{"compound": "α-cristobalite SiO₂(101) slab with single (Q3) silanols at a coverage of 4.9 nm⁻²", "system": "intact adsorbed SiCl2, adsorbate coverage of 0.61 per nm²", "method": "r2SCAN on r2SCAN+rVV10 geometries", "remark": "at best metastable, as a reacted form is lower", "vacuum level (VL) shift due to the adsorbate, referenced to the adsorbate-free surface [eV]": 0.34}
{"compound": "bare α-Al2O3(0001)", "system": "intact adsorbed SiMe3(NHSiMe3), coverage 0.73 per nm²", "method": "r2SCAN on r2SCAN+rVV10 geometries", "vacuum level (VL) shift due to the adsorbate, referenced to the adsorbate-free surface [eV]": -0.76}
{"compound": "NH₂/H-terminated Si(100)-(2×1) (one of each per dimer, all NH₂ on the same side of the dimer row)", "system": "reacted HCl (split into Cl (with no bond to the surface) and H (on N)), adsorbate coverage of 0.85 per nm²", "method": "r2SCAN on r2SCAN+rVV10 geometries", "remark": "other products may be lower", "vacuum level (VL) shift due to the adsorbate, referenced to the adsorbate-free surface [eV]": -0.04}